Computed values

| formula | space group | system | method | magnetic moment of Re (in the lowest state) [μB] | relaxation volume (in the lowest state) [Å³] | shortest Re-Ti distance (in the lowest state) [Å] |
|---|---|---|---|---|---|---|
| Ti2N | P42/mnm | Re migration by the interstitial mechanism | r²SCAN | 0 | 21.2 | 2.19 |